Calculated properties

SCAN gives the hafnium zirconium vanadium oxide Hf2ZrVO8 (Cmmm) (-3.6% biaxial strain in the (001) plane) a net magnetic moment of 0.08 μB/atom. RPBE predicts that theta-Fe3C has a net magnetic moment of 1.45 μB/atom. In the lab, Fe3C (Pnma) shows a saturation moment per atom of 1.2 μB (cementite, 291 K, average per Fe atom at 18 C). r²SCAN+rVV10 gives the rhenium chloride ReCl6 (R-3) (-2% uniaxial strain along [0001]) a net magnetic moment of 0.14 μB/atom. LDA gives intermetallic Co4InAl (P-6m2) a net magnetic moment of 0.52 μB/atom. PBE predicts that the manganese cobalt gallium germanide Mn3Co6Ga2Ge (P-3m1) (-4.5% uniaxial strain along [11-20]) (remark: doubtful) has a net magnetic moment of 1.09 μB/atom. RPBE gives a two-dimensional crystal of manganese iron bromide MnFeBr4 (+4% uniaxial strain in its plane, at right angles to a shortest lattice vector) a net magnetic moment of 1.50 μB/atom. MS2 predicts that the vanadium tin sulfide VSnS4 (Cmmm) (at 0.5 GPa) has a net magnetic moment of 0.18 μB/atom. PBE+U gives the cadmium manganese niobium oxide CdMnNb2O7 (Ima2) a net magnetic moment of 0.00 μB/atom. r²SCAN+rVV10 predicts that wolframite-type WMnO4 (+4.5% biaxial strain in the (100) plane) has a net magnetic moment of 0.83 μB/atom. PBE gives intermetallic NiPt (R-3m) (+2% biaxial strain in the (0001) plane, other dimensions held) a net magnetic moment of 0.50 μB/atom. Measurements on unstrained NiPt (disordered, Fm-3m) find a saturation moment per atom of 0.25 μB (disordered, vibrating sample magnetometer). PBE gives intermetallic Fe2CoPd2Ni (Amm2) (-1.5% uniaxial strain along [010]) a net magnetic moment of 1.49 μB/atom. r²SCAN+rVV10 gives Ti2Cr2AgCuS8 (Imm2) (+3% uniaxial strain along [100]) a net magnetic moment of 0.43 μB/atom. PBE gives CoCu2 (C2/m) a net magnetic moment of 0.54 μB/atom. PBEsol gives the calcium lanthanum nickel carbide CaLaNi2C6 (Fm-3m) (on the lattice of CaLaNi2O6) a net magnetic moment of 0.00 μB/atom. vdW-DF-cx predicts that intermetallic Mn2FeNi9 (Cmmm) (+2% biaxial strain in the (001) plane) has a net magnetic moment of 1.21 μB/atom. r2SCAN gives the rubidium cadmium nickel fluoride RbCdNiF6 (Imma) a net magnetic moment of 0.00 μB/atom.